## potassium strontium neptunium oxide K₂Sr₂NpO₆ (C2/m)
r2SCAN+U results
energy above hull: 25 meV/atom
density: 4.66 g/cm³

## silver gold gallium telluride AgAuGa₂Te₄ (I4̄)
r2SCAN+rVV10 results
energy above hull: 21 meV/atom
cohesive energy: 3.14 eV/atom
density: 6.65 g/cm³
formation energy with spin-orbit coupling: -0.250 eV/atom